Simulation summary

With PBEsol ΔSCF on r2SCAN+rVV10 geometries, we obtain for a surface As atom (bonded to 3 Ga, and to Ta of the adsorbate; 0.2 Å below the adsorbate-free surface's top heavy atom) beside intact adsorbed TaCl5 on bare GaAs(110) (coverage 0.74 per nm²) (remark: its lab check passed, but had no case like this; its calibration, in a metal, may not carry over) a core-level As 3d5/2 binding energy (from the vacuum level of the adsorbate-free surface, calibrated to one measured line) of 45.89 eV.